According to LDA, a Ge$_{Si}$ center in tetragonal triuranium silicide (25% Ge) has a density of states within about 0.4 eV of the Fermi level of 2.339 states/eV per atom.

At the HISS level, a (010)-oriented Ag$_2$TeS$_2$Se surface in #36 (4.2 Å film) shows a calculated band gap of 2.35 eV.

According to BEEF-vdW, a (110)-oriented half-Heusler TiRhSb surface in #216 (6.4 Å film) has a work function of 4.38 eV.

At the r2SCAN level, a Cd$_{Ag}$ center (next to 6 Ag and 6 Cu) in NiAg$_2$Cu$_5$ in #160 (12.5% Cd) (remark: doubtful) shows a spin polarisation near the Fermi level of -26.03 %, a net spin moment of the cell of 1.559 μB and a largest spin moment on one atom of 0.449 μB.

At the HSE06 level, HfZr$_2$TiN$_4$ in #12 shows a density of states within about 0.4 eV of the Fermi level of 0.315 states/eV per atom.

At the mBEEF level, a (100)-oriented CeAu4Zn2 surface in I4/mmm (6.9 Å slab) (remark: doubtful: it includes the strain energy of another functional's geometry) shows a surface energy of 0.96 J/m2.

According to HSE06, a (100)-oriented PdAuAgIn surface in #119 (8.3 Å film) has a density of states within about 0.2 eV of the Fermi level of 0.298 states/eV per atom.

According to MACE-MPA-0 (machine-learned potential), a Vac$_{Pd}^{0}$ center (next to 3 Hf, 3 In, 4 Pd and 1 Zr) in HfZrPd$_4$In$_2$ in #187 (32-atom cell, from the pure elements) has a defect formation energy of 1.28 eV.

According to PBEsol, a Cu$_{Te}^{0}$ center in Rb$_2$Cu$_2$STe in #38 (36-atom cell, from the pure elements) has a defect formation energy of 4.01 eV.

According to HSE06, a Ge$_{Cu}$ center (site 2 of 2) in famatinite-type Cu$_3$AsSe$_4$ (1 in 12) (remark: doubtful: the run may have ended in a false, metastable or unconverged electronic or spin state) has a substitution energy of 1.69 eV.

At the HSEsol level, NaLiB$_2$C$_2$ in #25 shows a shear modulus (Hill average) of 111.9 GPa, a Young's modulus (Hill average) of 270.2 GPa, an energy of mixing from NaBC and LiBC in the P-6m2 structure of 37.43 meV/atom, a Poisson's ratio (Hill average) of 0.207, a longitudinal speed of sound in a polycrystal of 11.14 km/s and a transverse speed of sound in a polycrystal of 6.770 km/s.

According to PBEsol, an Al$_{Hg}$ center in Hg$_2$Zn$_5$Se$_7$ in #44 (1 in 4) has a calculated widest gap near the Fermi level of 0.341 eV and a calculated gap between filled and empty levels of 0.000 eV.